First-principles data

crystal  space group  functional  remark  density of states within about 0.2 eV of the Fermi level [states/eV per atom]  mean Fermi velocity [10⁵ m/s]
MoRu2Ni  P-6m2  WC  -  1.332  3.059
Pt2AgCu  P4mm  r2SCAN  doubtful: the average over energy may be far from the value at the Fermi level itself, and can even change the other way  0.740  4.600